Calculated properties

We ran rVV10 on a neutral copper monovacancy (9-fold site) in monoclinic Cu2HfSe3 (space group P2_1/m) (vs. pure elements, 24 atoms/cell) and found that its defect formation enthalpy ΔH_f is -0.10 eV.
We ran HSE06 on tetragonal VCo4Al5 (space group P4/mmm) (remark: doubtful: it includes the strain energy of another functional's geometry) and found that its ΔE_f is -0.42 eV atom⁻¹.
We ran GAM on the (100) surface of LaPd5Ag2 (space group I4/mmm) (10.4 Å film) (remark: doubtful: it includes the strain energy of another functional's geometry) and found that its surface energy per unit area is 1.00 J/m2.
We ran r2SCAN on the (10-10) surface of SrAu6Si (space group R-3m) (5.8 Å film) and found that its surface energy per unit area is 0.75 J/m2.
We ran optB88-vdW on monoclinic NbSn3S8 (space group C2/m) and found that its average DOS within approximately ±0.4 eV of the Fermi level is 0.252 states/eV per atom.
We ran SCAN+rVV10 on monoclinic CsNaCdO2 (space group C2/c) and found that its hole effective mass (harmonic mean over directions) is 1.557 m0.
When an orthorhombic W6Mo(100) slab (space group Fmmm) (7.9 Å thin film) is calculated with AM05, the electron work function is 3.69 eV.
When orthorhombic Zr3CuP (space group Cmcm) is calculated with PET-OMAD-S (machine-learned potential), the ΔE_f is -0.64 eV atom⁻¹.
We ran HSE06 on orthorhombic TaW3Mo4Ru4Pt4 (space group Immm) and found that its average volume per atom is 14.8 Å^3/atom.
We ran LDA on the (100) surface of LaRhNiSi2 (space group I-4m2) (8.1 Å film) (remark: doubtful: it includes the strain energy of another functional's geometry) and found that its surface energy per unit area is 1.57 J/m2.
We ran HSE06 on indium on the cadmium site in hexagonal lithium cadmium borate (1/6 substitution) (remark: doubtful: it includes the strain energy of another functional's geometry) and found that its ΔE_sub is 1.02 eV.
When a tetragonal RhCu4Al5(110) slab (space group P4/m) (18.6 Å thin film) is calculated with HSE06 (remark: doubtful: it includes the strain energy of another functional's geometry), the surface energy per unit area is 1.55 J/m2.
When tetragonal Ba5Ga (space group P4/mmm) is calculated with PBEsol, the lattice parameter a is 4.135 Å and the lattice parameter c is 17.10 Å.
We ran HSE06 on Zr2Mo3WO16 (space group P1) and found that its median energy of optical excitations is 8.393 eV.
We ran HSE06 on germanium on the aluminum site in tetragonal Sc9ZrAl2 (space group P4/mmm) (1/4 substitution) and found that its ΔE_sub is -0.48 eV.
When an atomically thin sheet of tetragonal FeWO4Cl (space group P4/nmm) (1L) is calculated with rVV10 (remark: not the ground state), the electron affinity (EA) is 6.71 eV.
When trigonal NaLiZnO2 (space group P3m1) is calculated with r2SCAN, the lattice parameter a is 3.271 Å and the lattice parameter c is 5.774 Å.
When a neutral magnesium monovacancy (next to 12 Mg) in hexagonal Mg14CuAl (space group P-6m2) (vs. pure elements, 48 atoms/cell) is calculated with PBEsol (remark: doubtful), the defect formation enthalpy ΔH_f is 0.77 eV.
We ran r2SCAN on monoclinic Ti8Pd2CoCu (space group C2/m) and found that its average DOS within approximately ±0.4 eV of the Fermi level is 0.762 states/eV per atom and its Ti4PdCu–Ti4PdCo mixing energy (Cmmm endmembers as reference) is 6.703 meV/atom.
We ran r2SCAN on a neutral vanadium monovacancy (site 2 of 2) in tetragonal ordered Ta1.5Nb0.5VC3 (space group P4mm) (48-atom host supercell) and found that its mean radial shift ⟨Δr⟩ of the defect's first neighbours (negative if inward) is 0.046 Å and its maximum host-atom displacement Δr_max is 0.165 Å.
We ran r2SCAN on boron on the zinc site (site 1 of 2) in tetragonal BeZn3S4 (space group I-42m) (1/15 substitution) and found that its computed widest band gap in the vicinity of the Fermi level is 3.329 eV and its computed energy gap between occupied and unoccupied states is 0.000 eV.
When yttrium on the calcium site (6-fold site) in tetragonal Ca3Cu2 (space group P4/mbm) (1/18 substitution) is calculated with r²SCAN+SOC, the average DOS within approximately ±0.4 eV of the Fermi level is 0.661 states/eV per atom.
We ran r²SCAN+D3(BJ) on a neutral sodium-on-thallium antisite in cubic Fr2NaTlCl6 (space group Fm-3m) (40-atom host supercell) (remark: doubtful: the cell's symmetry or starting geometry may have kept it from a lower structure) and found that its net spin magnetization integrated over the cell is 2 Bohr magnetons and its largest on-site spin moment is 0.240 Bohr magnetons.
We ran PBEsol on a neutral ruthenium monovacancy in tetragonal Zr3RuFe2 (space group P4/mmm) (vs. pure elements, 24 atoms/cell) and found that its defect formation enthalpy ΔH_f is 2.08 eV.
When titanium on the indium site in orthorhombic indium monosulfide (space group Pnnm) (doped with 25% titanium) is calculated with WC, the net spin magnetization integrated over the cell is 1 Bohr magnetons and the largest on-site spin moment is 0.682 Bohr magnetons.
We ran HSE06+D3(BJ) on monoclinic Hf2ZrSn2S10 (space group Cm) and found that its effective mass of electrons is 0.52 m0.
We ran HSE06 on rhombohedral BaLa2Pt (space group R-3m) and found that its average DOS within approximately ±0.2 eV of the Fermi level is 1.213 states/eV per atom and its mean Fermi speed is 2.011 10⁵ m/s.
When the neutral neon interstitial in trigonal LiBaAlF6 (space group P312) (vs. pure elements, 27 atoms/cell) is calculated with PBEsol, the defect formation enthalpy ΔH_f is 0.58 eV.
We ran PBEsol on neutral interstitial magnesium in cubic BaMgGe (space group P2_13) (24-atom host supercell) and found that its computed energy gap between occupied and unoccupied states is 0.000 eV.
We ran HSE06 on a neutral P vacancy (9-fold site) in CrNiP (space group P-62m) (27-atom cell) and found that its average DOS within approximately ±0.4 eV of the Fermi level is 0.322 states/eV per atom, its electron spin polarization in an energy window around E_F is 25.51 %, its net spin magnetization integrated over the cell is 29.01 Bohr magnetons and its largest on-site spin moment is 3.455 Bohr magnetons.
We ran PET-MAD-S 1.6 (machine-learned potential) on LaY3O6 (space group Cm) and found that its Θ_D (elastic) is 380.5 K.
We ran PET-OMat-S (machine-learned potential) on MnNiCu2 (space group I-4m2) and found that its ΔE_f is -0.01 eV atom⁻¹.